formula  space group  case  theory  result
In11Sb3O24  P1  -  DFT (r2SCAN)  incompressibility 174 GPa
Ni2AuAl  P4/mmm  -  DFT (r2SCAN)  E_form -0.32 eV per atom
LiN3  C2/m  -  r2SCAN+rVV10  position of the hole polaron level relative to the valence band edge 1.34 eV; self-trapping energy for holes 0.50 eV
HfAs2  Pnma  interstitial B  DFT (r2SCAN)  B binding energy (one added atom) -2.40 eV; V(host + one B atom) − V(host) 14.3 Å^3; change in the cell's net magnetic moment due to a single boron interstitial 0.00 μ_B